Simulation summary

Compound  Space group  Case  Functional  Remark  Result
β-TaNO  -  lutetium replacing tantalum (Lu_{Ta}), doped with 6.25% lutetium  r2SCAN+rVV10  -  net spin moment of the cell 1.999 μB; largest spin moment on one atom 0.420 μB
ordered AlP₀.₂Sb₀.₈  #82  neutral missing aluminum atom (v_{Al}) (next to 4 Sb), supercell of 40 atoms  HLE17  doubtful: the moment doesn't fit the electron count, so bands are partly filled on this k-mesh  net spin moment of the cell 0.783 μB; largest spin moment on one atom 0.069 μB
Al2PAs  P1  neutral H interstitial, 32-atom cell  AM05  doubtful: the moment doesn't fit the electron count, so bands are partly filled on this k-mesh  net spin moment of the cell 0.721 μB; largest spin moment on one atom 0.220 μB
Ca2 Mn2 O2 S1 Se1  #1  iron replacing manganese (Fe_{Mn}) (9-fold site), substituted fraction x = 1/8  r2SCAN+rVV10  -  net spin moment of the cell 1 μB; largest spin moment on one atom 3.993 μB
Ba1 O3 Zr1  #140  titanium replacing barium (Ti_{Ba}), substituted fraction x = 1/6  r2SCAN+D3(BJ)  -  net spin moment of the cell 2 μB; largest spin moment on one atom 1.337 μB
perovskite LaZrNO₂  -  neutral native nitrogen interstitial (Nᵢ), supercell of 40 atoms  r2SCAN  -  net spin moment of the cell 1 μB; largest spin moment on one atom 0.228 μB
Al2 As1 In2 P3  #42  tin replacing arsenic (Sn_{As}), substituted fraction x = 1/4  BLYP  doubtful  net spin moment of the cell 0.148 μB; largest spin moment on one atom 0.038 μB
chalcopyrite AgAlTe₂  -  platinum replacing silver (Pt_{Ag}), substituted fraction x = 1/8  rMS-RPBEl  -  net spin moment of the cell 1 μB; largest spin moment on one atom 0.371 μB
Al3 As3 Ga1 P1  #25  neutral missing arsenic atom (v_{As}) (next to 4 Al), supercell of 32 atoms  PBEsol+D3(BJ)  doubtful: the moment doesn't fit the electron count, so bands are partly filled on this k-mesh  net spin moment of the cell 0.703 μB; largest spin moment on one atom 0.059 μB
Ni2 O7 P1 V1  #8  chromium replacing nickel (Cr_{Ni}), substituted fraction x = 1/6  PBEsol  -  net spin moment of the cell 12 μB
Cr2Pd9Zn  P4/mmm  Mo substituting for Cr, 1 in 8  r2SCAN  not the ground state; doubtful  net spin moment of the cell 20.66 μB
Al5 As3 Ga3 P5  #8  neutral missing phosphorus atom (v_{P}) (site 4 of 5), supercell of 32 atoms  TASK  doubtful  net spin moment of the cell 1.014 μB
Mg2V2O7  C2/m  neutral O vacancy (2-fold site), 33-atom cell  SOGGA  -  net spin moment of the cell 1.999 μB; largest spin moment on one atom 0.749 μB
Al6 Ga1 N7  #44  silicon replacing aluminum (Si_{Al}) (site 3 of 3), doped with 8.33% silicon  TASK  doubtful: the moment doesn't fit the electron count, so bands are partly filled on this k-mesh  net spin moment of the cell 0.592 μB; largest spin moment on one atom 0.032 μB
CsYZnSe3  Cmcm  N substituting for Se (4-fold site), 1 in 18  DD-RSH-CAM  doubtful  net spin moment of the cell 1 μB
In1 Mg2 N4 Sb1  #31  silver replacing magnesium (Ag_{Mg}), substituted fraction x = 1/16  PBEsol  -  net spin moment of the cell 1 μB; largest spin moment on one atom 0.241 μB